{"formula": "Cs3PSe2S", "sg": "#8", "xc": "WC", "remark": "doubtful: it includes the strain energy of another functional's geometry", "energy of mixing from Cs3PS3 and Cs3PSe3 in the R3m structure [meV/atom]": 1.986}